| compound | symmetry | theory | formation energy per atom [eV/atom] |
|---|---|---|---|
| GaLu3N | Pm-3m, cubic | r2SCAN | -1.11 |
| LaBaOF3 | P4/nmm, tetragonal | r2SCAN | -4.15 |
| Ga2ZnLi2O5 | Cm, monoclinic | HSE06 | -1.96 |
| Ti3C2N | Immm, orthorhombic | r2SCAN | -1.34 |
| Os2HfSi | Fm-3m | r2SCAN | -0.52 |
| Sn2ZrO6 | Cmmm, orthorhombic | r2SCAN | -2.47 |
| Al10MgCa4C10 | P-3m1, trigonal | r2SCAN | -0.32 |
| MoHg3O6 | Ia-3, cubic | r²SCAN+U | -0.94 |
| Ni2Nd3Sb3O14 | C2, monoclinic | r²SCAN+U | -2.40 |
| TiZnN2 | P-4m2, tetragonal | r2SCAN | -1.04 |
| Cu3Li2K2Ge2C6 | P-3m1, trigonal | PBEsol | -0.10 |
| Ca2Cu3Zn8Al6 | Cmcm | r2SCAN | -0.27 |